DFT results

Formula	Symmetry	Case	Functional	Remark	Result
single Mo adatom on Cr-substituted W(110) (Cr in 1/4 of the top layer)	-	-	r²SCAN+rVV10	this method missed its lab check on metal adatoms; the slab's magnetism may be an artefact; the added element's arrangement is assumed	E<sub>ads</sub> (vs. isolated atom, negative = bound) -5.435 eV
hydrogenated amorphous silicon carbonitride (SiCN:H) with 39% H (modelled as Si36N22C28H54)	-	reaction Si-N + H2S → Si-SH + H-N of one molecule with one Si-N bond, at one 1.71 Å bond picked for a low transition state, with the attacked Si bonded to 4 N, and the leaving N to 1 H and 2 Si at angles of 112° and 127° to the bond	r²SCAN on r²SCAN+rVV10 geometries	not checked against measurements; the glass is a bond-switching model	energy of the pre-reaction complex relative to the gas-phase molecule and the bare glass -0.10 eV
the gas-phase reaction CH3CH2OH + Si(O)(OSiH3)3 → CH2CH2OH + Si(OH)(OSiH3)3	-	second reactant: a molecular model of a non-bridging oxygen, which is an Si-O radical; surface modeled: silica	ωB97M-V//ωB97X-D3(BJ)	not checked against measurements	enthalpy of activation at 298 K (doublet pathway, from separated reactants) -24.1 kJ/mol
gas-phase ligand exchange Cu(Me-amd) + SiH2Cl2 → CuCl + SiH2ClN(C(CH3)(NCH3))(CH3)	-	Me-amd: N,N'-dimethylacetamidinate	CCSD(T)//ωB97X-D3(BJ)	not checked against measurements	enthalpy change from reactants to products at 298 K -46.7 kJ/mol
hydroxylated α-Al<sub>2</sub>O<sub>3</sub> substrate, (0001) face, bridging OH site density 15.3 nm⁻²	-	reaction O-H* + O-InMe2* → (O)2InMe* + CH4 (later ligand exchange; following O-H* + InMe3 → O-InMe2* + CH4; the grafted In is bonded to one O and one OH of the surface), 1.37 nm² cell	RPBE//r²SCAN+rVV10	r2SCAN+rVV10 missed its lab check on barriers	activation energy 1.13 eV; reverse barrier height with respect to the products in their adsorbed state 1.71 eV
surface reaction Nb(CH<sub>3</sub>)<sub>3</sub>Cl<sub>2</sub>* + SiH<sub>3</sub>* ⟶ Nb(CH<sub>3</sub>)<sub>3</sub>Cl* + SiH<sub>3</sub>Cl* on the Si-terminated NbSi<sub>2</sub>(10-12) slab	-	-	harmonic transition-state theory on r²SCAN+rVV10//rev-vdW-DF2	the same calculation in rev-vdW-DF2 missed its lab check on barriers; the barrier may be too low, as DFT didn't follow the whole path	base-10 logarithm of the per-site forward rate constant in s⁻¹ at 200 °C and unit coverages 2.7; base-10 logarithm of the per-site forward rate constant in s⁻¹ at 300 °C and unit coverages 4.7; base-10 logarithm of the per-site forward rate constant in s⁻¹ at 400 °C and unit coverages 6.1; log₁₀(k_−1/s⁻¹), reverse step, per site with θ = 1 for each reacting adsorbate, T = 300 °C 2.1
amorphous ternary oxide containing gallium and zinc in a mole ratio of 5 to 1	-	Ga atom (with a share of the trapped electrons; neighbours O at 1.91, 1.96 and 1.99 Å; nearest metal Ga at 2.80 Å; 1.75 Å from the defect) at an O vacancy (charge 0; the missing O was bonded to 2 Ga and 2 Zn; nearest metals Ga at 1.5 Å, Ga at 1.7 Å, Zn at 2.5 Å, Zn at 2.6 Å and Ga at 3.3 Å)	HSE06 ΔSCF on r²SCAN geometries	not checked against measurements; a learned potential made the glass	ΔBE(Ga 2p) relative to the Ga mean in the defect-free film 0.06 eV
zinc-blende GeSi	F-43m	interstitial Au, with the pure elements as reservoirs	rev-vdW-DF2 with HSE06 band edges	a lower state may be missing; not checked against measurements	ΔH<sub>f</sub> (E<sub>F</sub> = E<sub>VBM</sub> + E<sub>g</sub>/2) 2.85 eV; lowest-formation-energy charge state at midgap 1 e